Calculated properties

Q: What does rev-vdW-DF2 give for Sc2Ge2Te5 (P-3m1) (+1.2% biaxial strain in the (0001) plane)?
A: The energy relative to the unstrained cell is 1.973 meV/atom and the mean in-plane stress, positive in tension is 0.950 GPa.

Task: estimate the PET-MAD-S 1.6 (machine-learned potential) result for Ga3PAs2 (P6_3mc) (+1.6% biaxial strain in the (10-10) plane).
Answer: energy relative to the unstrained cell 5.379 meV/atom and mean in-plane stress, positive in tension 2.347 GPa

Task: estimate the PET-MAD-S 1.6 (machine-learned potential) result for filled skutterudite LaRu4P12 (-1% biaxial strain in the (001) plane).
Answer: energy relative to the unstrained cell 2.956 meV/atom and mean in-plane stress, positive in tension -3.126 GPa

Task: estimate the PET-OMat-S (machine-learned potential) result for Hf3TiO8 (Immm) (-1.5% uniaxial strain along [100]).
Answer: energy relative to the unstrained cell 3.225 meV/atom and uniaxial stress, positive in tension -5.690 GPa

Q: What does DFT (PBE) give for TaIr3O8 (Cmmm) (-1.5% uniaxial strain along [001])?
A: The energy relative to the unstrained cell is 2.486 meV/atom and the uniaxial stress, positive in tension is -4.533 GPa.

Q: What does DFT (PBEsol) give for W2MoO9 (Cmmm) (-1.6% biaxial strain in the (001) plane)?
A: The energy relative to the unstrained cell is 12.03 meV/atom and the mean in-plane stress, positive in tension is -7.817 GPa.

Task: estimate the MACE-MPA-0 (machine-learned potential) result for Re4As6S3 (R3m) (+2% uniaxial strain along [11-20], other dimensions held).
Answer: energy relative to the unstrained cell 3.797 meV/atom and uniaxial stress, positive in tension 3.040 GPa

Q: What does PET-OMat-S (machine-learned potential) give for MnFe2Pd2Ni7 (P4mm) (+1% biaxial strain in the (001) plane)?
A: The energy relative to the unstrained cell is 1.504 meV/atom and the mean in-plane stress, positive in tension is 1.972 GPa.

Q: What does PET-MAD-S 1.6 (machine-learned potential) give for an atomically thin sheet of SnPt2Se6 (+1% biaxial strain in its plane)?
A: The energy relative to the unstrained cell is 2.232 meV/atom and the mean in-plane stress, positive in tension is 0.860 N/m.

Q: What does Stillinger-Weber (force field) give for Cd3ZnS4 (P-43m) (+0.5% biaxial strain in the (001) plane)?
A: The energy relative to the unstrained cell is 0.452 meV/atom and the mean in-plane stress, positive in tension is 0.596 GPa.

Task: estimate the DFT (PBEsol) result for cubic SrTiO3 (Pm-3m) (+2.4% uniaxial strain along [111]).
Answer: energy relative to the unstrained cell 5.641 meV/atom and uniaxial stress, positive in tension 6.531 GPa

Q: What does MACE-MPA-0+D3(BJ) (machine-learned potential) give for Hf2SSe3 (P3m1) (-2% biaxial strain in the (0001) plane)?
A: The energy relative to the unstrained cell is 8.443 meV/atom and the mean in-plane stress, positive in tension is -3.017 GPa.